With HISS, we obtain for triclinic Ta$_2$Nb$_2$AsP$_7$ in P1 a ΔH$_{mix}$ relative to TaNbAs$_4$ (Cm) and TaNbP$_4$ (Cm) of 8.439 meV/atom.